First-principles data

Si(111), with one H on each top Si atom, then modified (H replaced by Cl: 2.6 per nm²), recoil ejection of SiCl from the surface, kick along the outward normal to the group SiCl as a whole, which has 3 Si-Si bonds to the surface and whose Si lies 2.08 Å below the highest atom, 1.15 nm² cell at 0 K | RPBE on r2SCAN geometries (remark: the same calculation in r2SCAN missed its lab check on differences between elements' cohesive energies) | energy to remove a neutral SiCl fragment to infinity without any relaxation: 5.34 eV